Computed values

[r2SCAN+rVV10] amorphous SiO2 surface with an OH density of 4.1 nm⁻², reaction O-H* + Hf(NMe2)4 → O-Hf(NMe2)3* + HNMe2 (Hf(NMe2)4 = tetrakis(dimethylamido)hafnium) at a full inhibitor layer of trimethoxy(propyl)silane (bound by Si(nPr)(OMe)3 + H* → SiC5H13O2* + CH4O; 2.8 per nm²), less one molecule per cell,, cell footprint 1.45 nm² (remark: not checked against measurements; one patch of a glass that a learned potential made; the slab has a lower form): transition-state level, with the zero of energy at the separated reactants = -0.81 eV, ΔE‡ (from the adsorbed state) = 0.08 eV, reaction energy to the adsorbed products, relative to the separated reactants = -1.91 eV, ΔE_rxn (separated reactants → separated products) = -1.16 eV
[rev-vdW-DF2//r2SCAN+rVV10] bare (0001) face of ruthenium, reaction HfCp(NMe2)3 → Hf(C5H5)(NMe2)2* + NMe2* (HfCp(NMe2)3 = (cyclopentadienyl)tris(dimethylamido)hafnium) at a full inhibitor layer of trimethoxy(propyl)silane (bound by Si(nPr)(OMe)3 → SiC6H15O3* + ½ H2; 1.9 per nm²), cell footprint 1.57 nm² (remark: not checked against measurements; the inhibitors move aside, over an unknown barrier): transition-state level, with the zero of energy at the separated reactants = 2.28 eV, ΔE‡ (from the adsorbed state) = 2.93 eV, change in transition-state energy on inhibition, inhibited minus uninhibited, most favourable site on each surface = 4.05 eV
[HSE06-D3(BJ)//r2SCAN+rVV10] amorphous Si3N4 with 4.3 NH2 and 4.3 NH per nm², reaction [CH3O3S]* + HfCl4 → Cl* + [CH3O3S]HfCl3 at a full inhibitor layer of methanesulfonic acid (bound by MeSO3H + NH2* → CH3SO3* + NH3; 3.4 per nm²), 1.16 nm² cell (remark: not checked against measurements; from a constrained structure, not a true saddle; its edge-sharing tetrahedra may be unusually reactive; one patch of a glass that a learned potential made; the slab has a lower form): transition-state level, with the zero of energy at the separated reactants = 0.39 eV, ΔE‡ (from the adsorbed state) = 1.90 eV